crystal & space group & case & functional & remark & result \\
\hline
ScSbTe₃ & P2₁/m, #11 & - & HSE06 & - & computed least direct gap 1.19 eV \\
Si₁₆OS₃₁ & C2, #5 & - & B3LYP & - & volume 23.7 Å³/atom \\
Ta-Mo compound Ta₂Mo₅ & R3̄m, #166 & (101̄7) facet & r2SCAN & - & surface energy 3.03 J/m2 \\
rhenium boride Re₇B₃ & P6₃mc, #186 & - & r2SCAN & - & shear modulus 155 GPa; Young's modulus 410 GPa \\
TiScLaSrO₆ & Pc, #7 & no spin & r2SCAN & - & volume 12.6 Å³/atom \\
plutonium iron silicide PuFeSi₂ & P2₁/m, #11 & - & r2SCAN & - & formation energy -0.52 eV/atom \\
Li2TeCl6 & P-31m & - & the RPA on parting layers (on PBEsol's orbitals, with r2SCAN+rVV10's spacing and relaxation) & - & exfoliation energy by the RPA 9.8 meV/Å² \\
B3 beryllium selenide & - & - & r2SCAN & - & shear modulus 57 GPa; Young's modulus 138 GPa \\
ordered Ba₁.₅Ca₀.₅SnO₃ & P3̄m1, #164 & - & r2SCAN & - & shear modulus 36 GPa; Young's modulus 92 GPa \\
MnMgB₂O₅ & P1̄, #2 & - & r2SCAN+U & - & bulk modulus 124 GPa \\
pyrochlore Mn₂Er₂O₇ & - & - & r2SCAN, by a search for non-collinear orders & 4f moments left out & net moment with spins free to turn 6.00 μB per formula unit \\
Sc2MgO & R-3m & - & HSE06 & - & computed band gap 0.00 eV \\